Computed values

Crystal	Space group	System	Theory	Result	lab value
Cu<sub>2</sub>F<sub>5</sub>Rb	C2/c, monoclinic	-	r2SCAN+rVV10	net magnetic moment μ 0.00 μ_B/atom	-
Ba<sub>4</sub>Bi<sub>2</sub>O	I4mm, tetragonal	-	DFT-PBE	formation energy -1.47 eV atom⁻¹	-
α-AlLiO<sub>2</sub>	R-3m, rhombohedral	-	the Bethe-Salpeter equation (on r2SCAN's bands)	E<sub>b</sub>^BSE (lowest singlet exciton) 0.779 eV; energy offset ΔE of the lowest optically bright exciton from the lowest singlet state 0.000 meV; total oscillator strength per unit volume of the lowest-energy bright exciton 11.27 per nm³; oscillator strength f of the lowest-energy bright exciton, maximized over light polarization 16.9 per nm³; ΔE<sub>ST</sub> 277.7 meV	-
LaMnTl	P4/nmm	-	DFT-r2SCAN	theoretical density 8.12 g/cm³; energy above the convex hull of competing phases 63 meV/atom; atomization energy per atom 3.38 eV atom⁻¹; N(E<sub>F</sub>) 0.32 per eV per atom	-
PaTiU	P6<sub>3</sub>/mmc, hexagonal	-	DFT-r2SCAN	G 103 GPa; E-modulus 228 GPa	-
FeThS3	Cmcm	-	DFT-r2SCAN	formation energy -1.57 eV atom⁻¹	-
Cs<sub>2</sub>O<sub>11</sub>Ta<sub>4</sub>	P-3m1, trigonal	-	DFT-r2SCAN	V/N 14.8 Å³ per atom	-
Ag<sub>5</sub>Se<sub>3</sub>Tl	Cmcm, orthorhombic	-	DFT-PBE	computed minimum direct band gap 0.42 eV	-
B<sub>4</sub>Li<sub>2</sub>Nb<sub>3</sub>O<sub>3</sub>	P-3m1, trigonal	-	DFT-PBE	net magnetic moment μ 0.02 μ_B/atom	-
AgNa<sub>3</sub>O<sub>2</sub>	Ibam, orthorhombic	-	DFT-HSE06	computed band gap E<sub>g</sub> 2.30 eV	-
BBe<sub>2</sub>F<sub>7</sub>	Imm2, orthorhombic	-	DFT-r2SCAN	net magnetic moment μ 0.00 μ_B/atom	-
Cs<sub>2</sub>F<sub>5</sub>HgRb	Ima2, orthorhombic	-	DFT-r2SCAN	theoretical density 5.12 g/cm³; energy above the convex hull of competing phases 27 meV/atom; atomization energy per atom 3.26 eV atom⁻¹	-
As<sub>3</sub>Co<sub>4</sub>In	Imm2, orthorhombic	-	DFT-r2SCAN	net magnetic moment μ 0.00 μ_B/atom	-
Hf<sub>5</sub>Si<sub>3</sub>	P6<sub>3</sub>/mcm, hexagonal	compare: mixture	RPBE against the same mixture	energy above the competing-phase mixture (RPBE) 35 meV/atom	-
Ni<sub>3</sub>O<sub>4</sub>	C2/m, monoclinic	-	DFT-r2SCAN	formation energy -0.96 eV atom⁻¹	-
PSU	P4/nmm, tetragonal	-	DFT-PBEsol	energy to promote an f electron to empty band states (Hubbard-I limit) 0.1 eV	-
Ga<sub>2</sub>Mn	P4/mmm, tetragonal	-	DFT-r2SCAN	theoretical density 6.72 g/cm³; energy above the convex hull of competing phases 25 meV/atom; atomization energy per atom 3.13 eV atom⁻¹; N(E<sub>F</sub>) 0.39 per eV per atom	-
HgI<sub>2</sub>	C2/m, monoclinic	-	DFT-HSE06	computed minimum direct band gap 2.94 eV	HgI2 (tetragonal, P42/nmc): band gap 2.15 eV
CoH<sub>7</sub>Mg<sub>2</sub>	Fm-3m, cubic	-	DFT-PBE	theoretical density 2.86 g/cm³; energy above the convex hull of competing phases 125 meV/atom; atomization energy per atom 2.48 eV atom⁻¹	-
Ni<sub>9</sub>Ta<sub>2</sub>Zn	R-3m, rhombohedral	-	DFT-r2SCAN	computed band gap E<sub>g</sub> 0.00 eV	-
AuH<sub>3</sub>Ti<sub>3</sub>	Pm-3n, cubic	-	DFT-r2SCAN	formation energy -0.51 eV atom⁻¹	-
InAlSnCl$_{6}$	Pna2$_{1}$, orthorhombic	-	DFT-r2SCAN	formation energy -1.39 eV atom⁻¹	-
B-type Ho<sub>2</sub>O<sub>3</sub>	-	-	DFT-PBEsol	theoretical density 9.50 g/cm³	Ho2O3 (cubic, Ia-3): density 8.36 g/cm³
TiICl$_{2}$	C2/m, monoclinic	-	r2SCAN+U	theoretical density 3.36 g/cm³; energy above the convex hull of competing phases -3 meV/atom	-
Na2PdH4	I4/mmm	-	PBE0	net magnetic moment μ 0.00 μ_B/atom	-
AlCuGe<sub>2</sub>Mg<sub>2</sub>	P-4m2, tetragonal	-	DFT-PBE	formation energy -0.14 eV atom⁻¹	-
CsNO<sub>3</sub>	Pmmn, orthorhombic	-	DFT-r2SCAN	theoretical density 3.69 g/cm³; energy above the convex hull of competing phases -270 meV/atom; atomization energy per atom 3.87 eV atom⁻¹	CsNO3 (hexagonal, P31): density 3.69 g/cm³
CsCl4	Pm-3m	-	DFT-r2SCAN	net magnetic moment μ 0.00 μ_B/atom	-
HoTa4C5	C2/m	-	DFT-PBE	V/N 11.9 Å³ per atom	-
KNbS2	P63/mmc	-	DFT-HSE06	computed band gap E<sub>g</sub> 1.28 eV	-
Ta<sub>2</sub>Te<sub>3</sub>	C2/m, monoclinic	-	DFT-r2SCAN	electronic DOS at the Fermi energy normalised by its emptier-side mean 1.04; mean DOS on the emptier side of the Fermi level 0.31 per eV per atom	-
Mg5O3(TeO3)2	P1	-	r2SCAN+rVV10	theoretical density 4.13 g/cm³; atomization energy per atom 4.73 eV atom⁻¹	-